Simulation summary

Compound, Space group, Case, Theory, Result, experimental value
rhombohedral BiAlO₃, -, -, DFT-r2SCAN, lattice parameter along the a axis 5.369 Å; unit-cell edge length c 13.33 Å; ρ 8.504 g cm⁻³; avg. NN distance rNN 1.961 Å; mean nearest-neighbour (NN) distance of bismuth for a coordination number of 6 2.414 Å, "a = 5.375, c = 13.393 Å (trigonal), density = 8.201 g/cm³ (perovskite, from unit-cell volume)"
tetragonal dihafnium silicide, I4/mcm, +2% [110] uniaxial strain, rev-vdW-DF2, "electronic density of states near the Fermi level (within about 0.2 eV) 0.394 states/eV per atom; E_strained − E_unstrained 4.989 meV/atom; σ (uniaxial, tension positive) 4.310 GPa", -
hexagonal LaAlSi, P-6m2, using the LaAlGe cell parameters, MACE-MPA-0 (machine-learned potential), lowest optical-branch frequency at the BZ center (negative for an imaginary mode) 107.0 cm-1, -
cubic MgAgPdZn, F-43m, -, DFT (LDA), electronic density of states near the Fermi level (within about 0.2 eV) 0.327 states/eV per atom; average Fermi velocity 10.97 10⁵ m/s, -